Calculated properties

m-hafnium oxide, pair made of silicon replacing hafnium and magnesium replacing hafnium (Si_Hf–Mg_Hf), q = -1, S = 1/2, approximately C1 symmetry / r2SCAN on HSE06 geometries (remark: this charge is never the stable one) / total net spin on hafnium atoms -0.02 electrons / total net spin on magnesium atoms 0.00 electrons / total net spin on oxygen atoms 1.02 electrons / total net spin on silicon atoms 0.00 electrons